First-principles data

CsAg3Te3 (001) (C2/m, no. 12) | r²SCAN | surface energy 0.18 J/m2
zirconium molybdate (ZrMo2O8) (C2/m, no. 12) | optB86b-vdW | formation energy -2.47 eV/atom
Al2BiSb (I-42d, no. 122) | r²SCAN+rVV10 | density 5.24 g/cm³ | energy above competing phases 14 meV/atom | cohesive energy 3.31 eV/atom
Sr2Si5N8 (Pmn21), (112) surface | r²SCAN+rVV10 (remark: may be polar) | surface energy 2.27 J/m2
CaRhBi2 (P4/nmm) | GGA-PBEsol | volume 24.6 Å³/atom
Sc4TeS5 (C2/m, no. 12) | r²SCAN (remark: without scattering by electrons) | lattice thermal conductivity along a at 300 K by the Boltzmann equation in r2SCAN 3.64 W/(m K) | lattice thermal conductivity along b at 300 K by the Boltzmann equation in r2SCAN 6.81 W/(m K) | lattice thermal conductivity along c at 300 K by the Boltzmann equation in r2SCAN 2.66 W/(m K) | mean lattice thermal conductivity with one isotope of each element at 300 K by the Boltzmann equation in r2SCAN 4.29 W/(m K) | lattice thermal conductivity in its best direction at 300 K by the Boltzmann equation in r2SCAN 6.81 W/(m K)
Bi3TeS2 (0001) (P-3m1, no. 164) | r²SCAN+rVV10 | surface energy 0.15 J/m2
BaZn2Sn2 (P4/nmm), (110) surface | r²SCAN | work function 3.57 eV